- Rb2VCl3F (Immm): r2SCAN+D3(BJ)-ATM (remark: not the ground state) magnetic moment 0.43 μ_B/atom
- D03 Mg3Pr: mBEEF magnetic moment 0.65 μ_B/atom
- Ni2Cu(001) surface (I41/amd, no. 141), 15.7 Å slab: HISS magnetic moment 0.57 μ_B/atom
- Ti3Pd4In2(10-10) surface (P-3m1, no. 164), 7.7 Å slab: HSE06 hybrid DFT magnetic moment 0.22 μ_B/atom
- Mn2Pd3AgAu5 (Cm): WC magnetic moment 0.78 μ_B/atom
- HfCrRuAl (F-43m, no. 216): HSE06 hybrid DFT magnetic moment 0.75 μ_B/atom
- YFeB (P4/nmm, no. 129): HSE06 hybrid DFT magnetic moment 0.57 μ_B/atom
- SrRhF6(11-20) surface (R-3m, no. 166), 3.6 Å slab: PBEsol+SOC magnetic moment 0.10 μ_B/atom